According to rev-vdW-DF2, an ordered monolayer of the silanetriol C11H26O4Si (O-H* + R-Si(OH)3 → O-Si(OH)2R* + H2O, R = 11-hydroxyundecyl) on 4H-SiC(0001), with one OH on each top Si atom (4.88 molecules per nm², 2 per cell) (remark: this kind of calculation missed its lab check; on the hexagonally stacked one of this polytype's two terraces; such tilts were far too large; the silanes aren't cross-linked) has an average chain tilt angle with respect to the surface normal of 20.5 degrees.
According to HSE06, a Pd substitutional on Zn in MgZn$_3$Se$_4$ (space group P$\bar{4}$3m) (an ordered alloy) has a zero-phonon line energy E$_{ZPL}$ for capture of a hole by the defect with charge -1 of 1.40 eV, a Franck–Condon shift for hole capture at charge -1 of 0.25 eV, an average phonon energy ⟨ħω⟩ for hole trapping at a defect of charge -1 of 26 meV, a lower bound on the electron–phonon coupling strength (Huang–Rhys S) for hole capture at defect charge -1 of 9.5, a crossing-point barrier for nonradiative multiphonon hole capture by the center in charge state -1 of 1.32 eV and a PL band maximum ħω_max for radiative capture of a VBM hole in charge state -1 of 1.15 eV.